First-principles data

When cubic CaZnCr₄S₈ (F4̄3m, #216) is calculated with PET-OMat-S (machine-learned potential), the enthalpy of formation is -0.88 eV atom⁻¹. When orthorhombic BaPbSn₂O₆ (Pmm2, #25) is calculated with PBE, the enthalpy of formation is -1.76 eV atom⁻¹.